Calculated properties

## hydroxylated monoclinic HfO2(-111), with 2.3 terminal OH and 2.3 bridging OH per nm², Hf atom (in C8H19HfO3; bonded to 3 O, and to 2 O of the surface) of the adsorbed product of the step O-Hf(OtBu)3* + H2O → O-Hf(OH)(OtBu)2* + tBuOH (earlier: Hf(OtBu)4 binds at O-H and loses OtBu as tBuOH), coverage 0.76 per nm²
r2SCAN ΔSCF on r2SCAN+rVV10 geometries results
remark: its lab check passed, but had no case like this; its calibration, in a metal, may not carry over; the product may have lower forms; less sure for a transition metal in a compound
binding energy Eb of the hafnium 4f7/2 level with respect to the vacuum level of the surface without adsorbates (calibrated to one measured line): 21.36 eV